[DFT-PBEsol] Al6P5N (P31m), +2.4% biaxial strain in the (0001) plane, other dimensions held (remark: without LO-TO splitting): highest phonon wavenumber at q = 0 (without LO–TO splitting) = 571 1/cm